Computed values

near-interface hydrogen interstitial in SiO2/Si(001) model 2, 5.3 Å into the amorphous SiO2 from interface 1, bonded to 1 O at charge +1, bonded to 1 Si at charge -1 | HISS (remark: one site in one model; its depth differs with its charge; the same calculation in HSE06 missed its lab check) | transition level above valence band of Si (+1/-1): 1.15 eV